DFT results

Formula & Space group & Functional & Shear modulus [GPa] & Young's modulus [GPa] \\
\hline
Ti3WMo2B4 & Amm2 & r²SCAN & 198 & 474 \\
monoclinic Lu2O2(O2) & C2/m & r²SCAN & 78 & 203 \\
trigonal Hg2CdTe2S & P3m1 & r2SCAN+rVV10 & 13 & 37 \\
cubic Ba4TiP4 & P-43n & r2SCAN+rVV10 & 20 & 52 \\
tetragonal Pd6ZnBi & P4/mmm & r²SCAN & 39 & 109 \\
tetragonal Li2CdSnSe4 & I-42m & r2SCAN+rVV10 & 14 & 38 \\
monoclinic Y2C2S & C2/c & r²SCAN & 59 & 147 \\
SrNi2Pt3 & P6/mmm & r²SCAN & 77 & 197 \\
orthorhombic SrCaSn & Pnma & r²SCAN & 22 & 53 \\
monoclinic ScAl3N4 & Pm & r2SCAN+rVV10 & 92 & 238 \\
orthorhombic Mo3Rh4 & Cmcm & r²SCAN & 139 & 360 \\
rhombohedral Mg2InSbO6 & R3 & r²SCAN & 88 & 224 \\
tetragonal NbSiO4 & I4_1/amd & r²SCAN & 87 & 230 \\
rhombohedral CoTi15S32 & R3m & r²SCAN & 30 & 75 \\
tetragonal LiRhSn4 & I4/mcm & r²SCAN & 48 & 118 \\
Nb2Ga3 & Fdd2 & r²SCAN & 80 & 205 \\
monoclinic MoMn16Rh15Si16 & Cm & r²SCAN & 72 & 186 \\
cubic Ti2C & - & r²SCAN & 81 & 206 \\
Rb2NaBiSe4 & I-42m & r2SCAN+rVV10 & 9 & 23 \\
triclinic CuC3N7H4 & P-1 & r2SCAN+rVV10 & 7 & 20 \\
tetragonal YTi4N4 & I4/m & r²SCAN & 135 & 334 \\
tetragonal Ta3Ge2 & P4/mbm & r²SCAN & 98 & 254 \\
tetragonal Sn4Se4Br & I4/m & r2SCAN+rVV10 & 15 & 38 \\
monoclinic Sc5S2 & C2/c & r²SCAN & 28 & 75 \\
orthorhombic YZr3N4 & Cmmm & r²SCAN & 160 & 393 \\
cubic Mg24Ni7MnO32 & Pm-3m & r2SCAN+U & 128 & 309 \\
tetragonal In8TcAs7S32 & I-4 & r²SCAN & 11 & 26 \\
orthorhombic CaMnO3 & Pnma & r2SCAN+U+rVV10 & 116 & 292 \\
GaRuO4 & I41md & r²SCAN & 94 & 247 \\
tetragonal U2IrC2 & I4/mmm & r²SCAN & 60 & 163 \\
alpha-CoV2O6 & - & r²SCAN & 39 & 94 \\
triclinic SbTeSe4 & P-1 & r2SCAN+rVV10 & 11 & 27 \\